| crystal | space group | method | refractive index n (λ → ∞) | ion-clamped dielectric constant | RI at 589 nm | birefringence Δn at long wavelengths | Δn at 589 nm | Abbe number Vd |
|---|---|---|---|---|---|---|---|---|
| SrGaAlS4 | P4/nbm, #125 | r²SCAN shifted to the HSE06 gap | 2.14 | 4.58 | 2.21 | 0.108 | 0.122 | 23 |